NbC (space group Fm-3m), dissolved Ni, rich limits set by the pure elements or spontaneous vacancies, ignoring other compounds by optB86b-vdW on r2SCAN geometries (remark: the same calculation in r2SCAN missed its lab check; this route is in doubt) → Q (V_Nb mechanism, equilibrium, Nb-rich, from the most stable site) 8.36 eV, activation energy for C-vacancy-mediated diffusion at equilibrium under Nb-rich conditions, referenced to the most stable site 2.63 eV, activation energy for Nb-vacancy-mediated diffusion at equilibrium under C-rich conditions, referenced to the most stable site 7.99 eV, Q (V_C mechanism, equilibrium, C-rich, from the most stable site) 2.76 eV
Nb2N (space group P-31m), dissolved Pt, rich limits set by the pure elements or spontaneous vacancies, ignoring other compounds by RPBE on r2SCAN geometries (remark: the same calculation in r2SCAN missed its lab check) → Q (V_Nb mechanism, equilibrium, Nb-rich, from the most stable site) 5.34 eV, activation energy for Nb-vacancy-mediated diffusion at equilibrium under N-rich conditions, referenced to the most stable site 4.12 eV